Simulation summary

wurtzite GaN (P63mc), Sb on Ga's site, net spin 1 μB at charge +1 and 0 μB at charge 0 by HISS (remark: such values missed their lab check) => relaxation energy (charge +1, from the geometry of charge 0) 1.53 eV, relaxation energy (charge 0, from the geometry of charge +1) 0.95 eV
monoclinic hafnium dioxide (P2₁/c), Ag incorporated on the Hf sublattice, spin state with total moment 1 μB for defect charge 0 and 0 μB for defect charge -1 by DD-r2SCAN (remark: one charge is never the lowest (negative U); such values missed their lab check) => relaxation energy (charge 0, from the geometry of charge -1) 1.31 eV, Huang Rhys factor (charge 0, from the geometry of charge -1) 41, effective phonon energy (charge 0, along the 0/-1 configuration coordinate) 27 meV, relaxation energy (charge -1, from the geometry of charge 0) 1.50 eV, Huang Rhys factor (charge -1, from the geometry of charge 0) 45, effective phonon energy (charge -1, along the 0/-1 configuration coordinate) 29 meV
alpha-quartz silicon dioxide (P3₂21), Au incorporated on the Si sublattice, spin state with total moment 1 μB for defect charge 0 and 0 μB for defect charge -1 by DD-r2SCAN (remark: such values missed their lab check) => relaxation energy (charge 0, from the geometry of charge -1) 1.07 eV, Huang Rhys factor (charge 0, from the geometry of charge -1) 35, effective phonon energy (charge 0, along the 0/-1 configuration coordinate) 23 meV, relaxation energy (charge -1, from the geometry of charge 0) 1.11 eV, Huang Rhys factor (charge -1, from the geometry of charge 0) 34, effective phonon energy (charge -1, along the 0/-1 configuration coordinate) 25 meV
beta-Si3N4 (P63/m), interstitial Si, net spin 1 μB at charge +1 and 0 μB at charge 0 by r²SCAN (remark: the spin is unsure; such values missed their lab check) => relaxation energy (charge +1, from the geometry of charge 0) 1.11 eV, Huang Rhys factor (charge +1, from the geometry of charge 0) 29, effective phonon energy (charge +1, along the +1/0 configuration coordinate) 33 meV, relaxation energy (charge 0, from the geometry of charge +1) 0.80 eV, Huang Rhys factor (charge 0, from the geometry of charge +1) 16, effective phonon energy (charge 0, along the +1/0 configuration coordinate) 40 meV